At the r2SCAN level, La5As2O10Cl [C2/m] shows a minimum As–O interatomic distance of 1.76 Å, a minimum La–O interatomic distance of 2.33 Å and a minimum O–Cl interatomic distance of 3.33 Å.